Calculated properties

Formula & Symmetry & Case & Functional & Remark & Result \\
\hline
reaction Rh(hfac)(CO)2(g) + 3 O3(g) + 9/2 H2(g) → Rh(s) + CF3CHO(g) + CO2(g) + 3 CO(g) + 3 O2(g) + CH4(g) + H2O(g) + 3 HF(g) & - & hfac: hexafluoroacetylacetonate & CCSD(T) with measured sublimation enthalpies & - & ΔH_rxn(298 K) -12.70 eV \\
zinc diffusion along the CSL heterointerface of Rh(111) and O-terminated low-quartz SiO2(0001) & - & periodic interface cell with 13:4 surface cells, 13.9° between the lattices, SiO2 strain -1.5% × -1.5% & r2SCAN meta-GGA & this method missed its lab check; an idealized interface & E_m of the substitutional Zn–Rh vacancy pair along [-101] 2.17 eV; E_m of the substitutional Zn–Rh vacancy pair along [1-21] 2.17 eV; activation energy for migration of the Zn interstitial or interstitialcy along [-101] 1.24 eV; activation energy for migration of the Zn interstitial or interstitialcy along [1-21] 1.24 eV \\
2H-WS2 (P63/mmc) substitutionally doped with fluorine to 7.7×10²⁰ cm⁻³ (2.08% of the sulfur sites) & - & bulk layered crystal, periodic array of neutral dopants, at the undoped r2SCAN+rVV10 lattice, site symmetry m & r2SCAN+rVV10 & not checked against measurements; another form is close in energy, and other methods may prefer it & average linear lattice expansion if the cell were free to relax -0.089 %; lattice strain parallel to c on releasing the cell constraint -0.069 %; in-plane lattice strain (⊥ c) on relaxing the cell -0.099 %; relative change in lattice parameter per unit dopant concentration -1.16 Å^3; computed change in E_g due only to the lattice strain from the dopants -0.002 eV \\
reaction Cu(hfac)(vtms)(g) + 1/2 HCOOH(g) → Cu(s) + Hhfac(g) + vtms(g) + 1/2 CO2(g) & - & Hhfac: hexafluoroacetylacetone (enol), hfac: hexafluoroacetylacetonate, vtms: vinyltrimethylsilane, SiC5H12 & ωB97M(2) with measured sublimation enthalpies & the same calculation in ωB97M-V missed its lab check & ΔH_rxn(298 K) 0.31 eV \\
amorphous In-Ga mixed oxide with a molar In-to-Ga ratio of 1:2 & - & O atom (neighbours Ga at 1.85 Å (which has 4 O), Ga at 1.98 Å (4 O), In at 2.13 Å (6 O); 3.9 Å from the defect) at an O vacancy holding one H (charge 0; as H on metal; the missing O was bonded to 4 Ga; nearest metals Ga at 1.7 Å, Ga at 2.0 Å, Ga at 2.1 Å, Ga at 2.1 Å and Ga at 3.3 Å) & LAK on r2SCAN geometries & a learned potential made the glass; this form is never the stable one in HSE06 & spin-up minus spin-down s-electron count in the atomic PAW sphere 0.008 electrons; p-electron spin moment of the atom within its PAW sphere 0.061 electrons \\
RuSi & Pm-3m & in shear on (001) along [100], other stresses relaxed & r2SCAN meta-GGA & - & volumetric strain at a shear strain of 1.4% 0.0 %; volumetric strain at a shear strain of 3.5% 0.1 %; volumetric strain at a shear strain of 7% 0.4 %; volumetric strain at a shear strain of 10.5% 1.0 % \\
bulk SnO2 (P42/mnm) in which I substitutes for 2.08 mol% of the O (dopant density 1.1×10²¹ cm⁻³) & - & neutral dopant superlattice, lattice fixed at the undoped r2SCAN value, C_s site, without SOC & r2SCAN meta-GGA & not checked against measurements; another form is close in energy, and other methods may prefer it & root-mean-square matrix element for electron scattering by dopants, multiplied by the cell volume, at wavevector transfer 0.65 Å⁻¹ and 1.50 eV from the band edge 100 eV Å³ \\
4H-SiC & No. 186 & carbon–sulfur complex (C(i)–S(C)), h configuration on the C sublattice, M(q = +1) = 1 μ_B, M(q = 0) = 0 μ_B, with the q = 0 state metastable & HISS + one-dimensional multiphonon theory with HSE06 coupling & from an extrapolated curve; such values missed their lab check badly, and real capture can be far faster & direct NMP hole capture cross section, 300 K, charge state 0 6.2e-21 cm² \\
a Si dangling bond (backed by three O) near the interface of SiO2 on Si(001) (model 2) & - & 2.6 Å into the amorphous SiO2 from interface 1, total charge 0, reaction: Si• + H2S → Si-SH + H & LC-ωPBE & one path at one site in one model; the bonds that change differ from those named; the released atom ends up bonded, not free; an end point may not be fully relaxed; not checked against measurements & energy change from the isolated neutral dangling bond and gaseous H2S to the final state -0.17 eV \\
gaseous WCp(CO)2 & - & name: dicarbonyl(cyclopentadienyl)tungsten & G0W0@ωB97X-D3(BJ)//ωB97X-D3(BJ) & not checked against measurements; a ground state's spin is unsure & ionisation energy of occupied level 7, counted from the highest, degenerate levels grouped 10.4 eV; ionisation energy of occupied level 8, counted from the highest, degenerate levels grouped 13.5 eV; ionisation energy of occupied level 9, counted from the highest, degenerate levels grouped 13.8 eV; ionisation energy of occupied level 10, counted from the highest, degenerate levels grouped 14.1 eV; ionisation energy of occupied level 11, counted from the highest, degenerate levels grouped 14.5 eV; ionisation energy of occupied level 12, counted from the highest, degenerate levels grouped 14.5 eV \\
ordered Hf0.5Zr0.5O2 & No. 7 & nitrogen–gallium complex (N(O)–Ga(Hf)), ordered phase of the alloy, minimum-energy defect configuration at each q & DD-r2SCAN & not checked against measurements & lowest principal value of the defect elastic dipole, q = +2, Fermi energy at the valence-band maximum (expansion positive) -3.9 eV; second-largest principal value of the elastic dipole tensor P_ij at q = +2 with the Fermi level at the valence band edge (positive sign for expansion) 4.7 eV; largest elastic dipole eigenvalue at charge +2, Fermi energy at the valence-band maximum (positive if the lattice expands) 9.2 eV \\
C2H6 on Si(111) terminated by one Cl atom per surface Si atom & - & undissociated, 0.87 molecules/nm² & r2SCAN+rVV10 & - & deformation energy of the surface 0.00 eV; E_def(adsorbate) 0.00 eV; interaction energy between the deformed adsorbate and the deformed surface -0.16 eV; nonlocal dispersion contribution to the adsorption energy -0.12 eV \\
an extra La atom in amorphous MgAl2O4 & - & charge +1, Fermi level at mid-gap, mean over cells' lowest sites & r2SCAN meta-GGA & not checked against measurements; a learned potential made the glass; charge or spin leaves the guest in some cells & solution energy with bulk lanthanum as the reference state -0.74 eV; solution energy relative to an isolated La atom -4.67 eV \\
Cl* on Ni-terminated delta-Ni2Si(100), axes b < a < c, pre-covered by 7.6 O*/nm² & - & 1.05 nm² of surface per periodic cell & rev-vdW-DF2 & the surface itself rearranges; the layer has a lower arrangement that the search missed; may include a further rebuilding of the surface & minimum bond length from adsorbed-species chlorine to surface silicon 2.16 Å; minimum bond length from adsorbed-species chlorine to surface nickel 2.29 Å \\
amorphous In-Ga mixed oxide with a molar In-to-Ga ratio of 1:1 & - & O atom (bonded to 1 In and 2 Ga; 2.60 Å from the defect) at interstitial H (charge -1; as H on metal; nearest metals In at 1.8 Å, In at 2.1 Å, In at 3.1 Å, Ga at 3.3 Å and Ga at 3.3 Å) & r2SCAN meta-GGA & not checked against measurements; a learned potential made the glass; usually not the lowest form at this charge; includes a lasting rearrangement of the glass; without the cell's charged background, about 0.2 eV higher per unit of positive charge; with the core hole its sign may differ & O 1s binding energy shift without final-state effects, relative to the O average in the defect-free film -0.35 eV; O 1s binding energy shift without final-state effects, relative to the same atom in the absence of the defect -0.10 eV \\
aqueous conversion of [Hg(C2O4)(OH)(H2O)]⁻ (distorted seesaw, singlet, ligand bound by 2 carboxyl O) to [Hg(C2O4)(OH)]⁻ (T-shaped, singlet, ligand bound by 2 carboxyl O) & - & balanced by liquid water; ligand, in any protonation state: oxalate & PBE0-D3(BJ)/SMD//B3LYP-D4 with no outer waters & not checked against measurements & ΔG°(25 °C) -8.3 kJ mol⁻¹ \\
wurtzite CdSe & - & platinum interstitial & DD-RSH-CAM & a lower state may be missing; a further charge may be stable; this method missed its lab check & highest stable defect charge state 2 e; minimum stable charge q_min 0.00 e \\
amorphous 3:2:1 indium-gallium-zinc oxide & - & O atom (neighbours Ga at 2.08 Å (which has 4 O), In at 2.09 Å (5 O), In at 2.14 Å (5 O), In at 2.50 Å (6 O); 2.47 Å from the defect) at an O vacancy (charge +2; the missing O was bonded to 1 In, 1 Ga and 1 Zn; nearest metals Ga at 2.2 Å, In at 2.5 Å, Zn at 2.6 Å, In at 3.1 Å and Ga at 3.5 Å) & LAK ΔSCF on r2SCAN geometries & not checked against measurements; a learned potential made the glass; without the cell's charged background, about 0.2 eV higher per unit of positive charge & O 1s chemical shift in binding energy, referenced to the average of all O sites in the defect-free film 0.73 eV \\
amorphous Ga-Zn oxide (Ga:Zn = 1:5) & - & O atom (bonded to 4 Zn at 1.91 to 2.07 Å), defect-free, quenched sample 4 & r2SCAN with semicore states & such values missed their lab check; a learned potential made the glass & ¹⁷O C_Q -2.13 MHz \\
SiO2 (amorphous, free surface OH: 1.4 nm⁻²) & - & etch step (*O)2SiF2 + HF(g) + NH3(g) → (*O)SiF3 + *OH + NH3(g) (HF breaking the Si-O back bond, with NH3 as the proton's relay; once the site has reacted with 1 HF), Si site, starting coordination 2 F (1.58, 1.58 Å) + 2 O (1.59, 1.60 Å), rupture of the 1.60 Å bond, lateral cell area 1.45 nm² & RPBE//r2SCAN+rVV10 & not checked against measurements; one patch of a glass that a learned potential made; one site of one small amorphous model; the surface is metastable, as it has a lower form & energy of reaction for infinitely separated reactants and products -0.12 eV; energy of the separated products relative to the separated reactants for the best site found -0.59 eV; reaction energy before product desorption (relative to isolated reactants) -0.40 eV \\
rock-salt PbS & - & fluorine-on-sulfur substitution & DD-RSH-CAM & a further charge may be stable; this method missed its lab check & highest stable defect charge state 1 e; minimum stable charge q_min 0.00 e \\
pristine W(110) surface & - & reaction Ta(NMe2)5 → Ta(NMe2)4* + NMe2* (dissociative adsorption), cell cross-section 1.13 nm² parallel to the surface & r2SCAN+rVV10 & not checked against measurements & energy change from the separated reactants to the product, at the best site located -4.71 eV \\
amorphous 1:4:1 indium-gallium-zinc oxide & - & Ga atom (bonded to 4 O; 2.57 Å from the defect) at interstitial H (charge +1; as a hydroxyl; nearest metals Ga at 2.4 Å, Ga at 2.6 Å, In at 2.6 Å, Zn at 2.8 Å and In at 3.3 Å) & r2SCAN meta-GGA & such values missed their lab check; a learned potential made the glass; includes a lasting rearrangement of the glass & ⁷¹Ga quadrupole coupling constant (C_Q) -12.9 MHz; EFG asymmetry parameter η 0.76 \\
fluorinated β-phase Ga2O3(010) with 11.6 F per square nanometre & - & ligand transfer F* + TiCl4 → Cl* + TiFCl3, which hands Cl to a top Ga atom (originally bonded to 3 F and 2 O; already with 2 Cl in place of as many F), simulation cell with a 1.37 nm² cross-section parallel to the surface & r2SCAN+rVV10 & not checked against measurements; the ligand ends on another atom; the surface is metastable, as it has a lower form & energy of the separated products relative to the most strongly bound state found 1.38 eV \\
the gas-phase dissociation YCl3(py)⁺ → YCl2(py) + Cl⁺ & - & py: pyridine & ωB97M-V//ωB97X-D3(BJ) & not checked against measurements & 0 K dissociation energy 8.60 eV \\
hydroxylated α-Al2O3(0001), with 15.3 bridging OH per nm² & - & reaction O-H* + Cu(acac)2 → O-Cu(acac)* + Hacac (first ligand exchange), 1.37 nm² cell & r2SCAN+rVV10 & not checked against measurements & adsorption energy of the reactant before it reacts (negative values mean binding) -1.87 eV; E_rxn (separated products vs. separated reactants) 0.40 eV; overall reaction energy at the best site found, separated reactants to separated products 0.01 eV; energy of the adsorbed products relative to the separated reactants, before desorption -0.61 eV; desorption energy of the gas-phase product 1.00 eV \\
amorphous Ga-Zn mixed oxide with a molar Ga-to-Zn ratio of 2:1 & - & O atom (bonded to 3 Ga; 3.05 Å from the defect) at interstitial H (charge -1; as a hydroxyl; nearest metals Ga at 2.4 Å, Zn at 2.4 Å, Zn at 2.5 Å, Ga at 3.0 Å and Ga at 3.4 Å) & r2SCAN meta-GGA & not checked against measurements; a learned potential made the glass; metals trap two of the electrons; includes a lasting rearrangement of the glass; without the cell's charged background, about 0.2 eV higher per unit of positive charge; with the core hole its sign may differ & O 1s binding energy shift without final-state effects, relative to the O average in the defect-free film 0.74 eV; O 1s binding energy shift without final-state effects, relative to the same atom in the absence of the defect 0.15 eV \\
gaseous W(NtBu)(NMe2)2 & - & name: (tert-butylimido)bis(dimethylamido)tungsten & G0W0@ωB97X-D3(BJ)//ωB97X-D3(BJ) & not checked against measurements & ionisation energy of occupied level 7, counted from the highest, degenerate levels grouped 12.0 eV; ionisation energy of occupied level 8, counted from the highest, degenerate levels grouped 12.4 eV; ionisation energy of occupied level 9, counted from the highest, degenerate levels grouped 12.9 eV; ionisation energy of occupied level 10, counted from the highest, degenerate levels grouped 13.0 eV; ionisation energy of occupied level 11, counted from the highest, degenerate levels grouped 13.4 eV; ionisation energy of occupied level 12, counted from the highest, degenerate levels grouped 13.8 eV \\
InP & - & Ar(i) diffusion, path: the lowest for long-range travel, charge 0 & GGA-PBEsol & a rival form or path lies close; the same calculation in r2SCAN missed its lab check & ΔP_min, lowest principal value of the transition-state elastic dipole tensor less the orientational average of the ground-state one (P > 0 for expansion) -0.9 eV; intermediate principal value of the saddle-point elastic dipole tensor relative to the orientation-averaged ground state (positive = expansive) -0.4 eV; maximum eigenvalue of the elastic dipole difference P_saddle − ⟨P_gs⟩, with ⟨ ⟩ the average over orientations (positive = expansive) 8.0 eV \\
the second transition state in the aqueous cleavage of the Si-O bond of Si(OH)3-OC2H5 (a cluster model of deposited SiO2) by OH⁻ & - & 3 further explicit waters, etchant at 1 mol/L, associative path; at this point: Si-O breaks & B3LYP-D4/C-PCM & - & interatomic distance r(Si-O) for the bond to the departing group 2.412 Å; absolute value of the imaginary frequency 108 cm-1 \\
clean rutile GeO2(110) & - & ordered monolayer of C6H6O (R-OH → RO* + H*, R = phenyl, H* on a surface anion), surface density 3.74 molecules per nm², 2 in each cell & BEEF-vdW on rev-vdW-DF2 geometries & this kind of calculation missed its lab check; sensitive to the slab's thickness; such changes were mostly too negative & surface-dipole contribution to the work function change on coating (vacuum-level step, no band bending) -1.28 eV \\
ZnO & - & technetium-on-zinc substitution, spin state with total moment 2 μB for defect charge +3 and 1 μB for defect charge +2 & DD-r2SCAN + one-dimensional multiphonon theory with HSE06 coupling & the spin is unsure; from an extrapolated curve; other routes probably dominate; depends on where the coupling is taken; such values missed their lab check badly, and real capture can be far faster & direct NMP electron capture cross section, 300 K, charge state +3 9.2e-18 cm² \\